DFT results

| formula | space group | case | method | remark | result |
|---|---|---|---|---|---|
| ScAsS | P4/nmm | neutral S vacancy, 48-atom cell | SOGGA11 | doubtful: the moment doesn't fit the electron count, so bands are partly filled on this k-mesh | net spin moment of the cell 1.146 μB; largest spin moment on one atom 0.089 μB |
| Sc2S3 | C2/c | neutral Sc vacancy (site 2 of 2), 30-atom cell | mBEEF | doubtful: the moment doesn't fit the electron count, so bands are partly filled on this k-mesh | net spin moment of the cell 2.783 μB; largest spin moment on one atom 0.386 μB |
| Cs2P2MnSe6 | P21/c | point defect As_Se (site 2 of 3), with 8.33% arsenic | DFT-LDA | - | net spin moment of the cell 9 μB; largest spin moment on one atom 4.661 μB |
| Al3Sc4N7 | Cm | neutral point defect V_Al (site 1 of 3), 42 atoms per supercell | DFT (PBEsol) | doubtful | net spin moment of the cell 0.946 μB |
| theta-Al2O3 | - | point defect Pb_Al (4-fold site), substituted fraction x = 1/16 | TASK | - | net spin moment of the cell 0.994 μB; largest spin moment on one atom 0.240 μB |
| Sn4HfSSe9 | - | point defect Al_Sn (site 2 of 4) in a sheet, with 12.5% aluminum | HISS | doubtful | net spin moment of the cell 0.000 μB; largest spin moment on one atom 0.116 μB |
| awaruite (FeNi3) | - | point defect Hf_Ni, substituted fraction x = 1/24 | HSE03 | doubtful | net spin moment of the cell 43 μB |
| Ti2ScLiO6 | Pmc21 | point defect Pb_Li, substituted fraction x = 1/4 | HISS | doubtful | net spin moment of the cell 0.500 μB; largest spin moment on one atom 0.265 μB |
| Cs2SeS2 | Cmc21 | point defect As_S, substituted fraction x = 1/12 | mBEEF | - | net spin moment of the cell 1.002 μB; largest spin moment on one atom 0.310 μB |
| Zn2In2S5 | R3m | Ag substituting for Zn (site 1 of 2), 1 in 8 | DFT-LDA | doubtful | net spin moment of the cell 0.000 μB; largest spin moment on one atom 0.000 μB |
| chalcopyrite SnZnAs2 | I-42d | point defect Mn_Sn, substituted fraction x = 1/10 | B3LYP | - | net spin moment of the cell 3 μB; largest spin moment on one atom 3.651 μB |
| AmSb | R-3m | point defect Pb_Sb, substituted fraction x = 1/14 | DFT (PBEsol) | - | net spin moment of the cell 0.000 μB; largest spin moment on one atom 6.225 μB |
| Ti2LaKO6 | Imm2 | point defect Zr_La, substituted fraction x = 1/4 | N12 | doubtful | net spin moment of the cell 0.319 μB; largest spin moment on one atom 0.041 μB |
| wurtzite-stannite ZnCu2GeS4 | Pmn21 | vanadium substituting for Cu, substituted fraction x = 1/8 | TM | - | net spin moment of the cell 3.925 μB; largest spin moment on one atom 2.492 μB |
| LiNbO3-type TaLiO3 | - | point defect Ru_Li, substituted fraction x = 1/8 | r2SCAN+D3(BJ) | doubtful | net spin moment of the cell 0.409 μB; largest spin moment on one atom 0.126 μB |
| ZrMnCu2S4 | Fmm2 | point defect Zn_Cu, substituted fraction x = 1/8 | HSE06 hybrid DFT | doubtful | net spin moment of the cell 0.000 μB; largest spin moment on one atom 4.323 μB |
| Ga8TeSe5S2 | P3m1 | neutral point defect S_Ga (site 7 of 8), 48 atoms per supercell | rVV10 | doubtful: the moment doesn't fit the electron count, so bands are partly filled on this k-mesh | net spin moment of the cell 0.795 μB; largest spin moment on one atom 0.189 μB |
| CuFeBr2I2 | C2 | neutral I vacancy, 30-atom cell | DFT (PBEsol) | not the ground state | net spin moment of the cell 24 μB; largest spin moment on one atom 3.496 μB |
| orthorhombic MgGeN2 | - | point defect As_Mg, with 12.5% arsenic | r2SCAN meta-GGA | - | net spin moment of the cell 1 μB; largest spin moment on one atom 0.235 μB |
| Pt7MoN16 | P-1 | far configuration | DFT-LDA | doubtful: the moment doesn't fit the electron count, so bands are partly filled on this k-mesh | net spin moment of the cell 4.378 μB; largest spin moment on one atom 1.723 μB |
| rutile GeO2 | - | point defect Co_Ge, substituted fraction x = 1/16 | r2SCAN meta-GGA | - | net spin moment of the cell 3 μB; largest spin moment on one atom 2.234 μB |
| Ge3N4 | P31c | point defect Zn_Ge (site 1 of 2), substituted fraction x = 1/12 | GAM | - | net spin moment of the cell 2 μB; largest spin moment on one atom 0.434 μB |
| VMg5O6 | C2/m | point defect S_O (site 2 of 2), substituted fraction x = 1/18 | BEEF-vdW | - | net spin moment of the cell 9 μB; largest spin moment on one atom 2.600 μB |
| chalcopyrite CdSiAs2 | - | point defect Mn_Si, with 25% manganese | DFT (PBEsol) | - | net spin moment of the cell 3 μB; largest spin moment on one atom 3.000 μB |